Computed values

Compound & Space group & System & Method & Remark & Result \\
\hline
CaCdSi2O6 & C2/c & neutral Cd vacancy, 40-atom cell & DFT-LDA & doubtful: the moment doesn't fit the electron count, so bands are partly filled on this k-mesh & net spin moment of the cell 0.969 μB; largest spin moment on one atom 0.205 μB \\
B3 AlSb & - & neutral aluminum antisite on the antimony site (Al$_{Sb}$), simulation box of 32 atoms & HSE06 hybrid DFT & doubtful & net spin moment of the cell 2 μB \\